First-principles data

| formula | symmetry | system | functional | remark | result |
|---|---|---|---|---|---|
| Mg4Ir2GeSi | P-6m2 | (11-20) surface, 8.4 Å film | DFT (PBEsol) | - | density of electronic states g(E) within roughly 0.2 eV on either side of the Fermi level 0.405 states/eV per atom |
| antifluorite Rb2O | Fm-3m | neutral H interstitial, 24-atom cell | DFT (r2SCAN) | doubtful | net spin magnetic moment per cell 0.111 μB; maximum site-projected spin moment 0.004 μB |